{"compound": "Ta3IrAl2", "space_group": "P6/mmm", "method": "r2SCAN", "ρ [g/cm^3]": 13.30, "ΔE vs. competing phases [meV atom⁻¹]": 200, "atomization energy per atom [eV atom⁻¹]": 6.73, "DOS at the Fermi level [per eV per atom]": 0.48}
{"compound": "Sr3Nb4O12", "space_group": "Cmmm", "method": "r2SCAN", "shear modulus G [GPa]": 102, "Young modulus [GPa]": 261}
{"compound": "IPd₄PtZn", "space_group": "P4/mmm, #123", "method": "r2SCAN", "ρ [g/cm^3]": 11.05, "ΔE vs. competing phases [meV atom⁻¹]": 113, "atomization energy per atom [eV atom⁻¹]": 3.71, "DOS at the Fermi level [per eV per atom]": 0.55}
{"compound": "Bi₂Gd₈O₁₅", "space_group": "P3̄m1, #164", "method": "HSE06", "calculated minimum direct band gap [eV]": 3.48}
{"compound": "Y2PdGa", "space_group": "Imma", "method": "r2SCAN", "cell volume per atom [Å³ per atom]": 23}
{"compound": "NaSr5Zn6O12", "space_group": "Pm", "system": "neutral O vacancy", "method": "r2SCAN", "vacancy-induced change in total magnetic moment [Bohr magnetons]": -1.51}
{"compound": "N₂Se₂TiY₂", "space_group": "I4₁/acd, #142", "method": "r2SCAN", "cell volume per atom [Å³ per atom]": 17}
{"compound": "AuCsIn₂S₄", "space_group": "P3̄m1, #164", "method": "r²SCAN+rVV10", "B_0 [GPa]": 57}